First-principles data

Calculations on Zn6K2O7 (P42/mnm) (+1.5% biaxial strain in the (100) plane, other dimensions held) with HSE06 yield a theoretical band gap of 2.5 eV.

With PBEsol, we obtain for MnBaSb2 (I4/mmm) (-2.4% biaxial strain in the (100) plane) a theoretical band gap of 0.0 eV.